Within HSE06 + SOC, electron carriers in Ba2RuH6 [Fm-3m, cubic] is found to have a thermopower S with 1e+18 carriers/cm³ at room temperature of -694 uV/K, a thermopower S with 1e+19 carriers/cm³ at room temperature of -496 uV/K, a thermopower S with 1e+20 carriers/cm³ at room temperature of -299 uV/K and a thermopower S with 1e+21 carriers/cm³ at room temperature of -109 uV/K.
NaSr2PuO6 [P21/c, monoclinic] was studied in r2SCAN (remark: without LO-TO splitting), where its maximum zone-center phonon frequency (no LO-TO splitting) equals 705 cm⁻¹.